Simulation summary

Compound; Case; Functional; Remark; Result
O-site N with added H close to the a-Al2O3/a-InGaZn4O7 interface; depth in a-Al2O3 = 0.3 Å, relative to interface 1; HISS; "one site in one model; includes a wider rearrangement of the stack; an unsure charge correction; the same calculation in HSE06 missed its lab check"; transition level above valence band of amorphous InGaZn4O7 (+6/+3) 1.25 eV
La on Hf's site near the interface of amorphous HfO2 on amorphous InGaZn4O7; 0.8 Å into the amorphous HfO2 from interface 1, at a site bonded to 5 O; TASK; "one site in one model; involves a charge at which the stack's own anions bond to each other; the same calculation in HSE06 missed its lab check"; transition level above valence band of amorphous InGaZn4O7 (+1/-1) 0.72 eV